Simulation summary

Calculations on a free-standing (001) film of 3 cation layers cut from polar orthorhombic (Pca21) Hf0.5Zr0.5O2 (polar axis c, Hf and Zr in alternate planes, with 1 × (OH⁻ added on the positive face and H⁺ added on the negative face) per 26 Å² cell) with PBEsol on r2SCAN+rVV10 geometries (remark: not checked against measurements) yield a surface energy γ (mean of both faces, relative to the crystal and free H2O at 0 K) of 1.19 J/m2, an E_rel w.r.t. monoclinic P21/c bulk and H2O(g) at 0 K of 711.4 meV per cation, a ΔE_bulk of the parent phase relative to the m-phase (P21/c) of 55.8 meV per cation and a H2O adsorption energy per pair of charges placed on the faces, relative to the clean slab (negative if exothermic) of -3.255 eV.
With r2SCAN on r2SCAN+rVV10 geometries, we obtain for a free-standing (111) film of 5 cation layers cut from monoclinic (P21/c) ZrO2 (at +1.5% biaxial strain, bare) (remark: not checked against measurements) a surface energy γ (mean of both faces, relative to the equally strained crystal) of 1.39 J/m2, an energy relative to the unstrained bulk monoclinic (P21/c) phase of 451.4 meV per cation, an energy of the corresponding bulk at the same strain with respect to unstrained monoclinic (P21/c) bulk of 8.6 meV per cation and a size of the vacuum-level shift from one face to the other of 0.00 eV.
With LDA on r2SCAN+rVV10 geometries, we obtain for an antipolar o-HfO2 (210) film (Pbca, freestanding, 7 cation layers thick) (indexed on a 10.0 × 5.2 × 5.0 Å cell, bare) (remark: not checked against measurements) a surface energy γ (mean of both faces) of 2.00 J/m2, an excess energy over the monoclinic bulk crystal (space group P21/c) of 677.0 meV per cation, a ΔE_bulk of the parent phase relative to the m-phase (P21/c) of 28.9 meV per cation and a size of the vacuum-level shift from one face to the other of 0.11 eV.